Simulation summary

Crystal & System & Functional & Remark & Result \\
\hline
am-InGaZnO4 & Ga atom (neighbours O at 1.90, 1.94, 1.98 and 1.98 Å; H at 1.61 Å; nearest metal In at 2.97 Å; 1.61 Å from the defect) at an O vacancy holding one H (charge -1; as H on metal; the missing O was bonded to 2 In, 1 Ga and 1 Zn; nearest metals In at 2.1 Å, Ga at 2.1 Å, Zn at 2.2 Å, In at 2.3 Å and Zn at 3.3 Å) & r2SCAN ΔSCF & not checked against measurements; a learned potential made the glass; it may ionize in a larger cell; metals trap two of the electrons, and in HSE06 such forms are almost never as stable as charge +1; without the cell's charged background, about 0.2 eV higher per unit of positive charge & Ga 2p core-level binding energy shift relative to the Ga average in the defect-free film 0.22 eV \\
monoclinic gallia & N_O–Sn_Ga, charge 0, on the O site with 4 Ga at 1.87 to 2.07 Å and the Ga site with 6 O at 1.94 to 2.07 Å, atom: Ga with 5 O at 1.93 to 2.24 Å and 1 N at 1.96 Å, 2.0 Å from the defect & r2SCAN ΔSCF & such values missed their lab check, which had only other elements & Ga 2p XPS chemical shift vs. the equivalent site in the defect-free crystal -0.29 eV; Ga 2p XPS chemical shift vs. the mean of all gallium sites in the defect-free crystal -0.33 eV; initial-state Ga 2p binding-energy shift with respect to the corresponding site in the pristine crystal -0.17 eV; screening contribution to the Ga 2p binding-energy shift with respect to the corresponding site in the pristine crystal -0.12 eV \\
amorphous Ga-Zn oxide (Ga:Zn = 2:1) & Ga atom (with a share of the trapped electrons; neighbours O at 1.89, 1.98 and 2.07 Å; nearest metal Ga at 2.64 Å; 1.42 Å from the defect) at an O vacancy (charge 0; the missing O was bonded to 3 Ga; nearest metals Ga at 1.4 Å, Ga at 1.6 Å, Ga at 2.3 Å, Zn at 3.2 Å and Ga at 3.3 Å) & HSE06 ΔSCF on r2SCAN geometries & not checked against measurements; a learned potential made the glass & Ga 2p core-level binding energy shift relative to the Ga average in the defect-free film -0.20 eV \\
amorphous In-Ga-Zn oxide (In:Ga:Zn = 1:4:1) & Ga atom (neighbours O at 1.81, 1.81 and 1.90 Å; H at 1.59 Å; nearest metal Zn at 3.11 Å; 1.59 Å from the defect) at an O vacancy holding one H (charge +1; as H on metal; the missing O was bonded to 3 Ga; nearest metals Ga at 1.8 Å, Ga at 2.0 Å, Ga at 2.1 Å, Ga at 2.8 Å and Ga at 3.4 Å) & LAK ΔSCF on r2SCAN geometries & not checked against measurements; a learned potential made the glass; without the cell's charged background, about 0.2 eV higher per unit of positive charge & Ga 2p core-level binding energy shift relative to the Ga average in the defect-free film -0.34 eV \\